Relaxed structures from a DFT study of Si2Cl6 adsorbed on Si-terminated tetragonal MoSi2(112) precovered with 1.8 C6H6 per nm²

They can include metastable forms and reference structures, such as a clean host or a free molecule. Learned potentials proposed many of the starting structures, and made any amorphous part.

A slab (C18Cl6H18Mo32Si82), relaxed in rev-vdW-DF2 with the first 64 atoms held:
156
Lattice="12.8556 0 0 -0.0108 12.8556 0 0 0 27.5" pbc="T T F"
Si 0.033 0.033 6
Si 6.461 0.033 6
Si 3.244 3.247 6
Si 9.672 3.247 6
Si 0.028 6.461 6
Si 6.456 6.461 6
Si 3.239 9.675 6
Si 9.667 9.675 6
Si 4.03 0.817 6.673
Si 10.458 0.817 6.673
Si 0.814 4.031 6.673
Si 7.242 4.031 6.673
Si 4.025 7.245 6.673
Si 10.453 7.245 6.673
Si 0.808 10.459 6.673
Si 7.236 10.459 6.673
Mo 1.63 1.631 7.321
Mo 8.058 1.631 7.321
Mo 4.841 4.845 7.321
Mo 11.269 4.845 7.321
Mo 1.624 8.059 7.321
Mo 8.052 8.059 7.321
Mo 4.836 11.273 7.321
Mo 11.263 11.273 7.321
Si 5.657 2.445 7.968
Si 12.085 2.445 7.968
Si 2.44 5.659 7.968
Si 8.868 5.659 7.968
Si 5.652 8.873 7.968
Si 12.079 8.873 7.968
Si 2.435 12.087 7.968
Si 8.863 12.087 7.968
Si 0.015 0.015 8.641
Si 6.443 0.015 8.641
Si 3.226 3.229 8.641
Si 9.654 3.229 8.641
Si 0.01 6.443 8.641
Si 6.438 6.443 8.641
Si 3.221 9.657 8.641
Si 9.649 9.657 8.641
Mo 4.042 0.829 9.289
Mo 10.47 0.829 9.289
Mo 0.826 4.043 9.289
Mo 7.253 4.043 9.289
Mo 4.037 7.257 9.289
Mo 10.465 7.257 9.289
Mo 0.82 10.471 9.289
Mo 7.248 10.471 9.289
Si 1.642 1.643 9.937
Si 8.069 1.643 9.937
Si 4.853 4.857 9.937
Si 11.281 4.857 9.937
Si 1.636 8.071 9.937
Si 8.064 8.071 9.937
Si 4.847 11.285 9.937
Si 11.275 11.285 9.937
Si 5.639 2.427 10.609
Si 12.066 2.427 10.609
Si 2.422 5.641 10.609
Si 8.85 5.641 10.609
Si 5.633 8.855 10.609
Si 12.061 8.855 10.609
Si 2.417 12.069 10.609
Si 8.845 12.069 10.609
Mo 0.017 0.026 11.233
Mo 6.447 0.018 11.23
Mo 6.447 6.445 11.232
Mo 3.223 3.228 11.256
Mo 9.659 3.233 11.274
Mo 0.01 6.443 11.253
Mo 3.214 9.649 11.264
Mo 9.649 9.655 11.258
Si 10.457 7.231 11.846
Si 4.024 0.819 11.873
Si 10.448 0.817 11.872
Si 0.8 4.034 11.851
Si 7.24 4.021 11.869
Si 4.012 7.25 11.873
Si 0.814 10.446 11.874
Si 7.238 10.454 11.874
Si 1.653 1.627 12.703
Si 8.072 1.644 12.746
Si 8.046 8.083 12.701
Si 4.843 11.279 12.745
Si 11.262 4.84 12.761
Si 4.854 4.866 12.76
Si 1.627 8.06 12.8
Si 11.286 11.285 12.755
Mo 5.629 2.408 13.129
Mo 5.622 8.842 13.135
Mo 2.406 12.057 13.134
Mo 8.828 12.059 13.132
Mo 12.053 2.399 13.168
Mo 2.416 5.62 13.153
Mo 8.819 5.628 13.161
Mo 12.042 8.85 13.155
Si 0.093 0.078 13.815
Si 6.519 0.088 13.811
Si 0.025 6.46 13.845
Si 6.502 6.516 13.816
Si 3.312 3.212 13.874
Si 9.657 3.235 13.879
Si 3.246 9.68 13.882
Si 9.635 9.745 13.878
Si 0.89 3.88 14.295
Si 10.287 7.331 14.284
Si 4.131 0.58 14.482
Si 10.543 0.57 14.489
Si 7.019 4.094 14.48
Si 4.123 7.055 14.477
Si 0.633 10.553 14.481
Si 7.006 10.552 14.482
C 4.572 0.223 16.439
C 10.984 0.189 16.436
C 6.613 4.527 16.421
C 4.576 6.669 16.42
C 0.268 11.019 16.425
C 6.651 10.99 16.44
C 6.007 0.529 16.644
C 12.407 0.541 16.642
C 5.165 4.26 16.645
C 4.236 5.239 16.646
C 6.954 5.95 16.627
C 6.02 6.936 16.62
C 6.957 12.424 16.645
C 0.531 12.466 16.623
H 8.008 6.212 16.738
H 6.346 7.973 16.739
C 5.215 10.689 16.685
C 11.699 10.672 16.667
C 4.261 11.643 16.685
C 10.715 11.596 16.668
H 1.566 12.794 16.739
H 6.303 1.573 16.766
H 12.662 1.597 16.766
H 4.849 3.227 16.802
H 3.184 4.987 16.796
H 11.457 9.619 16.824
H 9.684 11.277 16.835
H 8.001 12.72 16.766
H 4.929 9.649 16.856
H 3.222 11.356 16.856
H 10.301 0.845 17.003
H 3.906 0.901 17.002
H 7.271 3.848 16.992
H 3.929 7.353 16.995
H 7.33 10.323 17
H 0.96 10.377 16.996
Cl 10.748 4.573 17.103
Cl 1.006 7.397 17.146
Cl 9.918 7.659 18.156
Si 10.947 5.94 18.616
Si 0.355 6.473 18.86
Cl 1.412 4.743 19.158
Cl 10.208 5.157 20.356
Cl 0.616 7.735 20.45

A slab (C18Cl6H18Mo32Si82), relaxed in rev-vdW-DF2 with the first 64 atoms held:
156
Lattice="12.8556 0 0 -0.0108 12.8556 0 0 0 27.5" pbc="T T F"
Si 0.033 0.033 6
Si 6.461 0.033 6
Si 3.244 3.247 6
Si 9.672 3.247 6
Si 0.028 6.461 6
Si 6.456 6.461 6
Si 3.239 9.675 6
Si 9.667 9.675 6
Si 4.03 0.817 6.673
Si 10.458 0.817 6.673
Si 0.814 4.031 6.673
Si 7.242 4.031 6.673
Si 4.025 7.245 6.673
Si 10.453 7.245 6.673
Si 0.808 10.459 6.673
Si 7.236 10.459 6.673
Mo 1.63 1.631 7.321
Mo 8.058 1.631 7.321
Mo 4.841 4.845 7.321
Mo 11.269 4.845 7.321
Mo 1.624 8.059 7.321
Mo 8.052 8.059 7.321
Mo 4.836 11.273 7.321
Mo 11.263 11.273 7.321
Si 5.657 2.445 7.968
Si 12.085 2.445 7.968
Si 2.44 5.659 7.968
Si 8.868 5.659 7.968
Si 5.652 8.873 7.968
Si 12.079 8.873 7.968
Si 2.435 12.087 7.968
Si 8.863 12.087 7.968
Si 0.015 0.015 8.641
Si 6.443 0.015 8.641
Si 3.226 3.229 8.641
Si 9.654 3.229 8.641
Si 0.01 6.443 8.641
Si 6.438 6.443 8.641
Si 3.221 9.657 8.641
Si 9.649 9.657 8.641
Mo 4.042 0.829 9.289
Mo 10.47 0.829 9.289
Mo 0.826 4.043 9.289
Mo 7.253 4.043 9.289
Mo 4.037 7.257 9.289
Mo 10.465 7.257 9.289
Mo 0.82 10.471 9.289
Mo 7.248 10.471 9.289
Si 1.642 1.643 9.937
Si 8.069 1.643 9.937
Si 4.853 4.857 9.937
Si 11.281 4.857 9.937
Si 1.636 8.071 9.937
Si 8.064 8.071 9.937
Si 4.847 11.285 9.937
Si 11.275 11.285 9.937
Si 5.639 2.427 10.609
Si 12.066 2.427 10.609
Si 2.422 5.641 10.609
Si 8.85 5.641 10.609
Si 5.633 8.855 10.609
Si 12.061 8.855 10.609
Si 2.417 12.069 10.609
Si 8.845 12.069 10.609
Mo 0.017 0.026 11.233
Mo 6.446 0.019 11.23
Mo 6.447 6.445 11.231
Mo 3.223 3.229 11.257
Mo 9.659 3.234 11.273
Mo 0.009 6.443 11.253
Mo 3.213 9.649 11.264
Mo 9.649 9.655 11.257
Si 10.457 7.232 11.847
Si 4.024 0.819 11.873
Si 10.448 0.817 11.872
Si 0.8 4.034 11.851
Si 7.239 4.021 11.87
Si 4.012 7.25 11.872
Si 0.814 10.446 11.874
Si 7.238 10.454 11.874
Si 1.653 1.627 12.703
Si 8.071 1.644 12.745
Si 8.045 8.083 12.701
Si 4.843 11.28 12.745
Si 11.261 4.84 12.761
Si 4.854 4.867 12.76
Si 1.626 8.06 12.799
Si 11.285 11.285 12.755
Mo 5.629 2.409 13.13
Mo 5.622 8.843 13.134
Mo 2.405 12.057 13.134
Mo 8.828 12.059 13.132
Mo 12.053 2.399 13.168
Mo 2.416 5.621 13.152
Mo 8.819 5.629 13.161
Mo 12.042 8.85 13.155
Si 0.092 0.078 13.815
Si 6.518 0.089 13.811
Si 0.025 6.461 13.847
Si 6.499 6.519 13.816
Si 3.311 3.214 13.875
Si 9.656 3.234 13.876
Si 3.245 9.681 13.882
Si 9.634 9.745 13.878
Si 0.887 3.883 14.296
Si 10.287 7.332 14.285
Si 4.128 0.585 14.482
Si 10.541 0.572 14.489
Si 7.012 4.102 14.482
Si 4.117 7.064 14.475
Si 0.629 10.553 14.481
Si 7.003 10.556 14.482
C 4.57 0.23 16.439
C 10.98 0.188 16.436
C 6.608 4.543 16.423
C 4.568 6.683 16.417
C 0.259 11.012 16.425
C 6.649 10.996 16.44
C 6.004 0.535 16.643
C 12.404 0.536 16.645
C 5.161 4.275 16.646
C 4.231 5.253 16.643
C 6.947 5.968 16.625
C 6.011 6.953 16.618
C 6.954 12.43 16.644
C 0.525 12.458 16.627
H 8.001 6.233 16.734
H 6.337 7.99 16.735
C 5.213 10.695 16.686
C 11.689 10.668 16.664
C 4.259 11.649 16.686
C 10.707 11.595 16.665
H 1.561 12.784 16.746
H 6.301 1.58 16.764
H 12.661 1.591 16.77
H 4.846 3.242 16.804
H 3.179 4.999 16.79
H 11.444 9.615 16.821
H 9.675 11.278 16.83
H 7.999 12.726 16.764
H 4.926 9.656 16.858
H 3.219 11.363 16.858
H 10.298 0.844 17.003
H 3.904 0.908 17.001
H 7.267 3.867 16.997
H 3.919 7.367 16.99
H 7.327 10.33 17.001
H 0.949 10.367 16.996
Cl 10.489 4.491 17.105
Cl 0.949 7.275 17.219
Cl 9.962 7.616 18.235
Si 10.855 5.808 18.631
Cl 1.191 4.255 18.676
Si 0.315 6.108 18.784
Cl 10.114 5.057 20.383
Cl 0.819 7.012 20.548

A slab (C18Cl6H18Mo32Si82), relaxed in rev-vdW-DF2 with the first 64 atoms held:
156
Lattice="12.8556 0 0 -0.0108 12.8556 0 0 0 27.5" pbc="T T F"
Si 0.033 0.033 6
Si 6.461 0.033 6
Si 3.244 3.247 6
Si 9.672 3.247 6
Si 0.028 6.461 6
Si 6.456 6.461 6
Si 3.239 9.675 6
Si 9.667 9.675 6
Si 4.03 0.817 6.673
Si 10.458 0.817 6.673
Si 0.814 4.031 6.673
Si 7.242 4.031 6.673
Si 4.025 7.245 6.673
Si 10.453 7.245 6.673
Si 0.808 10.459 6.673
Si 7.236 10.459 6.673
Mo 1.63 1.631 7.321
Mo 8.058 1.631 7.321
Mo 4.841 4.845 7.321
Mo 11.269 4.845 7.321
Mo 1.624 8.059 7.321
Mo 8.052 8.059 7.321
Mo 4.836 11.273 7.321
Mo 11.263 11.273 7.321
Si 5.657 2.445 7.968
Si 12.085 2.445 7.968
Si 2.44 5.659 7.968
Si 8.868 5.659 7.968
Si 5.652 8.873 7.968
Si 12.079 8.873 7.968
Si 2.435 12.087 7.968
Si 8.863 12.087 7.968
Si 0.015 0.015 8.641
Si 6.443 0.015 8.641
Si 3.226 3.229 8.641
Si 9.654 3.229 8.641
Si 0.01 6.443 8.641
Si 6.438 6.443 8.641
Si 3.221 9.657 8.641
Si 9.649 9.657 8.641
Mo 4.042 0.829 9.289
Mo 10.47 0.829 9.289
Mo 0.826 4.043 9.289
Mo 7.253 4.043 9.289
Mo 4.037 7.257 9.289
Mo 10.465 7.257 9.289
Mo 0.82 10.471 9.289
Mo 7.248 10.471 9.289
Si 1.642 1.643 9.937
Si 8.069 1.643 9.937
Si 4.853 4.857 9.937
Si 11.281 4.857 9.937
Si 1.636 8.071 9.937
Si 8.064 8.071 9.937
Si 4.847 11.285 9.937
Si 11.275 11.285 9.937
Si 5.639 2.427 10.609
Si 12.066 2.427 10.609
Si 2.422 5.641 10.609
Si 8.85 5.641 10.609
Si 5.633 8.855 10.609
Si 12.061 8.855 10.609
Si 2.417 12.069 10.609
Si 8.845 12.069 10.609
Mo 0.025 0.017 11.234
Mo 0.014 6.445 11.23
Mo 6.439 6.453 11.231
Mo 6.443 0.017 11.25
Mo 3.226 3.227 11.257
Mo 9.647 3.221 11.265
Mo 3.225 9.662 11.275
Mo 9.646 9.656 11.255
Si 4.034 0.803 11.847
Si 7.221 10.463 11.847
Si 10.445 0.822 11.873
Si 0.816 4.026 11.875
Si 7.246 4.019 11.872
Si 4.014 7.245 11.872
Si 10.447 7.246 11.872
Si 0.809 10.447 11.871
Si 1.624 1.655 12.704
Si 11.277 4.851 12.744
Si 8.076 8.053 12.7
Si 8.059 1.633 12.798
Si 4.863 4.858 12.756
Si 1.64 8.075 12.753
Si 4.83 11.269 12.765
Si 11.275 11.295 12.755
Mo 12.054 2.414 13.137
Mo 2.406 5.631 13.133
Mo 8.839 5.63 13.132
Mo 12.05 8.835 13.127
Mo 5.619 2.423 13.155
Mo 5.621 8.826 13.164
Mo 8.837 12.048 13.151
Mo 2.384 12.055 13.169
Si 6.46 0.032 13.843
Si 0.074 0.093 13.821
Si 0.085 6.516 13.81
Si 6.516 6.506 13.813
Si 3.211 3.316 13.877
Si 9.678 3.254 13.882
Si 9.737 9.64 13.873
Si 3.231 9.666 13.885
Si 3.869 0.9 14.286
Si 7.324 10.293 14.286
Si 10.541 0.636 14.479
Si 0.583 4.126 14.485
Si 7.074 4.124 14.478
Si 4.112 7.004 14.489
Si 10.552 7.009 14.479
Si 0.543 10.541 14.483
C 10.965 0.242 16.427
C 0.227 4.571 16.44
C 6.719 4.601 16.419
C 4.566 6.626 16.434
C 10.992 6.657 16.437
C 0.118 10.944 16.426
C 12.409 0.498 16.649
C 0.532 6.005 16.642
C 6.981 6.048 16.613
C 5.99 6.978 16.633
C 12.425 6.965 16.641
C 11.523 10.684 16.643
C 5.296 4.256 16.662
C 11.647 4.268 16.686
C 4.31 5.177 16.667
C 10.692 5.221 16.685
H 8.016 6.379 16.724
C 10.601 11.67 16.651
C 0.469 12.36 16.657
H 12.739 1.53 16.786
H 5.055 3.203 16.809
H 3.28 4.856 16.836
H 1.576 6.302 16.762
H 6.245 8.034 16.752
H 12.72 8.01 16.761
H 11.203 9.652 16.802
H 9.547 11.427 16.807
H 1.525 12.607 16.789
H 11.363 3.228 16.858
H 9.653 4.934 16.858
H 10.315 0.93 16.994
H 0.904 3.908 17.006
H 7.411 3.96 16.993
H 3.885 7.282 17.005
H 10.325 7.334 16.998
H 0.768 10.252 16.991
Cl 4.833 11.172 17.086
Cl 7.034 0.854 17.314
Cl 2.904 1.883 17.824
Si 5.698 12.531 18.352
Si 4.031 1.006 19.303
Cl 6.71 11.543 19.832
Cl 2.802 12.673 20.439
Cl 4.881 2.468 20.452

A slab (C18Cl6H18Mo32Si82), relaxed in rev-vdW-DF2 with the first 64 atoms held:
156
Lattice="12.8556 0 0 -0.0108 12.8556 0 0 0 27.5" pbc="T T F"
Si 0.033 0.033 6
Si 6.461 0.033 6
Si 3.244 3.247 6
Si 9.672 3.247 6
Si 0.028 6.461 6
Si 6.456 6.461 6
Si 3.239 9.675 6
Si 9.667 9.675 6
Si 4.03 0.817 6.673
Si 10.458 0.817 6.673
Si 0.814 4.031 6.673
Si 7.242 4.031 6.673
Si 4.025 7.245 6.673
Si 10.453 7.245 6.673
Si 0.808 10.459 6.673
Si 7.236 10.459 6.673
Mo 1.63 1.631 7.321
Mo 8.058 1.631 7.321
Mo 4.841 4.845 7.321
Mo 11.269 4.845 7.321
Mo 1.624 8.059 7.321
Mo 8.052 8.059 7.321
Mo 4.836 11.273 7.321
Mo 11.263 11.273 7.321
Si 5.657 2.445 7.968
Si 12.085 2.445 7.968
Si 2.44 5.659 7.968
Si 8.868 5.659 7.968
Si 5.652 8.873 7.968
Si 12.079 8.873 7.968
Si 2.435 12.087 7.968
Si 8.863 12.087 7.968
Si 0.015 0.015 8.641
Si 6.443 0.015 8.641
Si 3.226 3.229 8.641
Si 9.654 3.229 8.641
Si 0.01 6.443 8.641
Si 6.438 6.443 8.641
Si 3.221 9.657 8.641
Si 9.649 9.657 8.641
Mo 4.042 0.829 9.289
Mo 10.47 0.829 9.289
Mo 0.826 4.043 9.289
Mo 7.253 4.043 9.289
Mo 4.037 7.257 9.289
Mo 10.465 7.257 9.289
Mo 0.82 10.471 9.289
Mo 7.248 10.471 9.289
Si 1.642 1.643 9.937
Si 8.069 1.643 9.937
Si 4.853 4.857 9.937
Si 11.281 4.857 9.937
Si 1.636 8.071 9.937
Si 8.064 8.071 9.937
Si 4.847 11.285 9.937
Si 11.275 11.285 9.937
Si 5.639 2.427 10.609
Si 12.066 2.427 10.609
Si 2.422 5.641 10.609
Si 8.85 5.641 10.609
Si 5.633 8.855 10.609
Si 12.061 8.855 10.609
Si 2.417 12.069 10.609
Si 8.845 12.069 10.609
Mo 0.025 0.017 11.235
Mo 0.014 6.445 11.23
Mo 6.439 6.453 11.231
Mo 6.443 0.017 11.25
Mo 3.226 3.227 11.257
Mo 9.647 3.221 11.265
Mo 3.225 9.662 11.275
Mo 9.646 9.656 11.255
Si 4.034 0.803 11.847
Si 7.221 10.463 11.847
Si 10.445 0.822 11.873
Si 0.816 4.026 11.875
Si 7.246 4.019 11.872
Si 4.014 7.245 11.872
Si 10.447 7.246 11.872
Si 0.809 10.447 11.871
Si 1.624 1.655 12.704
Si 11.276 4.851 12.744
Si 8.076 8.053 12.7
Si 8.059 1.633 12.798
Si 4.863 4.858 12.757
Si 1.64 8.076 12.754
Si 4.83 11.269 12.765
Si 11.274 11.295 12.755
Mo 12.054 2.414 13.137
Mo 2.406 5.632 13.133
Mo 8.839 5.63 13.132
Mo 12.049 8.835 13.127
Mo 5.619 2.423 13.155
Mo 5.621 8.826 13.163
Mo 8.837 12.048 13.151
Mo 2.384 12.055 13.169
Si 6.46 0.032 13.842
Si 0.073 0.094 13.821
Si 0.084 6.517 13.81
Si 6.516 6.506 13.812
Si 3.211 3.317 13.877
Si 9.677 3.254 13.882
Si 9.736 9.641 13.873
Si 3.231 9.667 13.885
Si 3.867 0.901 14.285
Si 7.323 10.295 14.286
Si 10.539 0.638 14.478
Si 0.581 4.127 14.485
Si 7.072 4.126 14.477
Si 4.11 7.007 14.488
Si 10.551 7.011 14.479
Si 0.54 10.543 14.483
C 10.962 0.243 16.427
C 0.225 4.572 16.44
C 6.717 4.603 16.418
C 4.563 6.628 16.433
C 10.989 6.659 16.437
C 0.114 10.944 16.426
C 12.407 0.498 16.65
C 0.53 6.007 16.643
C 6.978 6.051 16.613
C 5.986 6.98 16.633
C 12.423 6.967 16.642
C 11.519 10.685 16.642
C 5.293 4.258 16.659
C 11.645 4.27 16.686
C 4.307 5.179 16.665
C 10.69 5.223 16.685
H 8.013 6.382 16.725
C 10.598 11.671 16.65
C 0.466 12.36 16.658
H 12.737 1.531 16.788
H 5.052 3.205 16.804
H 3.277 4.857 16.832
H 1.574 6.303 16.763
H 6.241 8.036 16.753
H 12.717 8.011 16.762
H 11.198 9.653 16.8
H 9.543 11.43 16.806
H 1.522 12.606 16.792
H 11.36 3.23 16.858
H 9.651 4.935 16.857
H 10.312 0.931 16.994
H 0.902 3.91 17.006
H 7.408 3.963 16.993
H 3.882 7.283 17.004
H 10.322 7.336 16.998
H 0.763 10.252 16.991
Cl 4.847 11.192 17.093
Cl 7.064 0.863 17.292
Cl 2.908 1.879 17.818
Si 5.726 12.556 18.345
Si 4.074 1.051 19.296
Cl 6.741 11.573 19.827
Cl 4.945 2.548 20.382
Cl 2.877 12.747 20.494
